compound; symmetry; case; method; remark; surface energy [J/m2]
Fe2Mn(0 0 1); I4/mmm; 10.6-Å-thick slab; GGA-PBEsol; doubtful; 3.2
Hf2CuAl3(0 1 0); Cm; 8.6-Å-thick slab; GGA-PBE; doubtful: it includes the strain energy of another functional's geometry; 1.7